crystal	space group	case	theory	result
IrBi2Se4Cl	C2/m	-	HSE06	calculated electronic band gap of a single layer 1.63 eV
NiZr3O	Cmcm	(021) slab, Zr termination above O and, on the other side, Ni termination above Zr	r2SCAN	average surface energy 2.02 J m⁻²; mean surface stress (f_xx + f_yy)/2 (tension positive) 1.1 N/m
Ni2TiSn	Fm-3m	(111) surface, ending in half a plane of Sn over Ni	r2SCAN	E_vac − E_F 4.76 eV
MnZn3Se4	I-42m	(110) slab, ZnMnSe2 termination above Zn2Se2, from the bulk band edges	HSE06	VBM depth below vacuum 6.17 eV